Computed values

We ran PET-OMat-S (machine-learned potential) on N1 V2 Zn1 (R-3m, rhombohedral) and found that its minimum optical phonon frequency ω_min at the Γ point (imaginary modes negative) is 122.6 cm⁻¹. When a neutral vacancy on the Si sublattice (V_Si) (site 3 of 3) in ordered Si₀.₅Sn₀.₅ (P2/m, monoclinic) (24 atoms/cell) is calculated with DFT-PBEsol, the N(E) within ~0.4 eV of EF is 0.267 states/eV per atom. When a neutral vacancy on the Ta sublattice (V_Ta) in Co4 Ir1 Ta1 (F-43m, cubic) (24 atoms/cell) is calculated with DFT-r2SCAN, the N(E) within ~0.4 eV of EF is 0.931 states/eV per atom, the spin polarisation of the electronic states near the Fermi level is -49.45 %, the M_tot per cell is 30.18 μ_B and the maximum site-projected spin moment is 1.953 μ_B. We ran DFT (LDA) on Ge1 Pr1 Ti1 (P4/nmm, tetragonal) and found that its N(E) within ~0.2 eV of EF is 4.149 states/eV per atom, its spin polarisation of the electronic states near the Fermi level is 72.47 % and its maximum site-projected spin moment is 2.033 μ_B. When the (110) surface of Bi2Ge2O7 (C2/m) (5.7 Å film) is calculated with DFT-r2SCAN, the surface energy is 0.7 J/m^2. When the (001) N1 Ta3 Zn2 surface (P4₁32, cubic) (film 3.5 angstroms in thickness) is calculated with r2SCAN+rVV10, the calculated band-gap energy is 0.0 eV. When Mo at the Nb position (Mo_Nb) in WC-type NbN (P-6m2, hexagonal) (dopant: Mo, 25%) is calculated with SOGGA, the N(E) within ~0.4 eV of EF is 0.264 states/eV per atom. When a (110)-oriented film of Co1 Ga1 Mn1 Pt1 (roughly 8 angstroms thick) is calculated with DFT-HSE06, the magnetization M is 1.5 Bohr magnetons per atom.